{"compound": "Ga5P3As2", "space_group": "No. 160", "system": "(11-20) facet, film 7.8 angstroms in thickness", "method": "revTPSS", "IP [eV]": 5.19}
{"compound": "TiAlO3", "space_group": "No. 148", "system": "(11-20) facet, film 7.4 angstroms in thickness", "method": "DFT-PBE", "γ_surf [J/m^2]": 1.35}